## the gas-phase ion-pair formation e⁻ + SOF3 → SOF2⁺ + F⁻ + e⁻
B2GP-PLYP-D3(BJ)//ωB97X-D3(BJ) results
remark: not checked against measurements
thermochemical threshold at 0 K: 9.73 eV

## dissociative electron attachment to gas-phase CrO<sub>2</sub>H<sub>2</sub> yielding O⁻ and Cr(O)H<sub>2</sub>
CCSD(T)//ωB97X-D3(BJ) results
remark: not checked against measurements; some of this molecule's thresholds have a large triples correction; spin-contaminated
thermochemical threshold at 0 K: 3.98 eV

## reaction MoF<sub>4</sub>Cl<sub>2</sub>(g) + e⁻ → MoF<sub>4</sub>Cl⁻(g) + Cl(g)
CCSD(T)//ωB97X-D3(BJ) results
remark: not checked against measurements; a large triples correction
thermochemical threshold at 0 K: -1.88 eV

## electron-impact ion-pair formation from gas-phase SnH<sub>2</sub>(PH<sub>3</sub>) giving SnH(PH<sub>3</sub>)⁺ and H⁻
PBE0-D3(BJ)//ωB97X-D3(BJ) results
remark: not checked against measurements
thermochemical threshold at 0 K: 8.43 eV